DFT results

rev-vdW-DF2 predicts that orthorhombic PbH₃Br (space group Cmc2₁, no. 36) (at 5 GPa) has an orientationally averaged effective hole mass (harmonic average) of 0.728 m_0.